formula & symmetry & method & calculated energy band gap [eV] \\
\hline
C12H4I4Te2S4 & P-1, No. 2 & HSE06+D3(BJ) & 1.3 \\